DFT results

Crystal & System & Theory & Remark & Initial-state Ti 2p BE with the defect minus that without it, for one atom 3.2 Å from the defect center [eV] & Initial-state O 1s BE with the defect minus that without it, for one atom 3.3 Å from the defect center [eV] & Initial-state N 1s BE with the defect minus that without it, for one atom 3.3 Å from the defect center [eV] & Initial-state Si 2p BE with the defect minus that without it, for one atom 3.4 Å from the defect center [eV] \\
\hline
amorphous SiO₂ capacitor with TiN(001) electrodes and 1.7 excess O atoms per nm² & F on O's site (2.0 Å into the amorphous SiO2 from the electrode's outer plane; nearest its centre are F at 0.0 Å, Si at 1.6 Å and Ti at 2.2 Å) in a stack & PBEsol on r²SCAN geometries & atoms' shifts narrowly missed their lab check; one small model of the interface & -0.77 & -0.42 & 0.16 & -0.10 \\